Simulation summary

Formula & Symmetry & Case & Theory & Np isomer shift δ (vs. NpAl2) [mm/s] \\
\hline
K2NpI4Cl2 & C2/m & 237Np Mössbauer spectrum & r2SCAN & -1 \\
triclinic AgHg2NpO6 & P-1 & Np-237 Moessbauer spectrometry & r2SCAN+rVV10 & -76 \\
monoclinic Rb2AcNpSe4 & P2/m & Np-237 Moessbauer spectrometry & r2SCAN+rVV10 & 25 \\
orthorhombic RaNpS3 & Pnma & Np-237 Moessbauer spectrometry & r2SCAN+rVV10 & -5 \\
orthorhombic CeNpN3 & Pnma & Np-237 Moessbauer spectrometry & r2SCAN & -49 \\
orthorhombic RbNpWO6 & Imma & Np-237 Moessbauer spectrometry & r2SCAN & -40 \\
monoclinic Na3MnNp2N6 & C2/m & Np-237 Moessbauer spectrometry & r2SCAN & -48 \\
cubic UNpNiOs & F-43m & Np-237 Moessbauer spectrometry & r2SCAN & -17 \\
K3Pb2NpSe6 & C2/m & 237Np Mössbauer spectrum & r2SCAN+rVV10 & -5 \\
tetragonal RbBaNpS4 & I4mm & Np-237 Moessbauer spectrometry & r2SCAN+rVV10 & -23 \\
monoclinic NaLiNpSe3 & P21/m & Np-237 Moessbauer spectrometry & r2SCAN+rVV10 & -2 \\
monoclinic Rb2BiNpSe4 & P2/m & Np-237 Moessbauer spectrometry & r2SCAN+rVV10 & 24 \\